Simulation summary

DFT-PBEsol gives UOTe in P4/nmm a lattice parameter a of 3.936 Å, a unit cell dimension c of 7.383 Å, a theoretical density of 11.08 g/cc, a mean nearest-neighbour distance of 2.598 Å and an average distance d_avg from O to the 4 nearest atoms of 2.309 Å. When it is measured, a = 4.004, c = 7.491 Å (PbFCl type) and the density is 10.55 g/cm³ (tetragonal). DFT (r2SCAN) gives tetragonal HfW2N in #129 a lattice parameter a of 3.185 Å, a unit cell dimension c of 10.96 Å, a theoretical density of 16.74 g/cc, a mean nearest-neighbour distance of 2.336 Å and an average distance d_avg from Hf to the 5 nearest atoms of 2.267 Å. DFT (r2SCAN) predicts that trigonal Cs2MoBr6 in #164 has a lattice parameter a of 7.577 Å, a unit cell dimension c of 6.335 Å, a theoretical density of 4.435 g/cc, a mean nearest-neighbour distance of 2.830 Å and a ⟨dNN⟩ for Br of 2.554 Å. HSE06+D3 gives a sheet of Po2Bi2S (two layers, parallel, Po over Po) a lattice parameter a of 4.283 Å, a mean nearest-neighbour distance of 3.038 Å, a thickness between the outermost atoms of 18.13 Å and a distance between the centres of the two layers of 11.02 Å. DFT (r2SCAN) predicts that hexagonal Sc2InS in #194 has a lattice parameter a of 3.581 Å, a unit cell dimension c of 15.14 Å, a theoretical density of 4.677 g/cc, a mean nearest-neighbour distance of 2.683 Å and an average distance d_avg from In to the 6 nearest atoms of 3.090 Å. DFT (r2SCAN) predicts that tetragonal IrRh2Ga3 in #123 has a lattice parameter a of 3.009 Å, a unit cell dimension c of 9.043 Å, a theoretical density of 12.32 g/cc, a mean nearest-neighbour distance of 2.602 Å and an average distance d_avg from Ga to the 8 nearest atoms of 2.607 Å. DFT (r2SCAN) gives Cs5KAs2 in P-6m2 a lattice parameter a of 6.160 Å, a unit cell dimension c of 11.40 Å, a theoretical density of 3.782 g/cc, a mean nearest-neighbour distance of 3.675 Å and an average distance d_avg from As to the 11 nearest atoms of 3.861 Å. DFT-PBEsol gives Eu2Zn4Si3Ge in Amm2 a lattice parameter a of 5.887 Å, a lattice parameter b of 5.890 Å, a unit cell dimension c of 10.27 Å, a theoretical density of 6.739 g/cc, a mean nearest-neighbour distance of 2.573 Å and an average distance d_avg from Eu to the 16 nearest atoms of 3.240 Å.